| Compound | Symmetry | measured | Theory | Remark | E_form [eV atom⁻¹] |
|---|---|---|---|---|---|
| Al5CoRu4 | P4/mmm | - | MACE-MPA-0 (machine-learned potential) | - | -0.7 |
| Co8Fe | I4/mmm | - | r²SCAN | - | 0.0 |
| Ba3LaAu4 | P4/mmm | - | OFR2 | doubtful: it includes the strain energy of another functional's geometry | -0.7 |
| SrHOBr | C2/m | - | GGA-PBEsol | - | -2.1 |
| Ni2Nb3Si3Ge | Cm | - | r2SCAN+rVV10 | - | -0.5 |
| Ba2PbBi2 | Ibam | - | r²SCAN | - | -0.8 |
| PtSn2S6 | P-3m1 | - | r2SCAN+rVV10 | - | -0.6 |
| ScSb2O4Cl | P4/mmm | - | SevenNet-l3i5 (machine-learned potential) | - | -2.0 |
| Sc2Rh4ZnIn | R-3m | - | r²SCAN | - | -0.9 |
| Fe3Pt8 | C2/m | - | SevenNet-l3i5 (machine-learned potential) | - | -0.1 |
| Cs2CdPbO4 | P-1 | - | GGA-PBEsol | - | -1.2 |
| C18H14O2Se2 | P-1 | - | r2SCAN+D3(BJ) | - | 0.0 |
| NbMg2O3 | P-3m1 | - | r²SCAN | - | -2.6 |
| Hf3Pd2In3 | P-62m | - | GGA-PBEsol | - | -0.5 |
| HfMoCN | P3m1 | - | GGA-PBEsol | - | -0.5 |
| cubic K2GeF6 | - | K2GeF6 (P-3m1): formation enthalpy = -2603 kJ/mol (298 K) | GGA-PBEsol | - | -2.8 |
| ScZr4TiPb4 | P4/m | - | r²SCAN | - | -0.3 |
| In5Au6 | C2/m | - | GGA-PBEsol | - | -0.2 |
| AlLiTl2H6 | Fm-3m | - | LDA | - | 0.0 |
| W7Ni | I4/mmm | - | r²SCAN | - | 0.2 |
| In7N3P3As | Imm2 | - | PET-OMAD-S (machine-learned potential) | - | 0.0 |
| In4NiLa2Ge2 | I4/mmm | - | MACE-MPA-0 (machine-learned potential) | - | -0.5 |
| InTlBr6 | R-3 | - | LDA | doubtful: it includes the strain energy of another functional's geometry | -0.9 |
| PbNb4C2 | R-3m | - | HSE06 | - | -0.5 |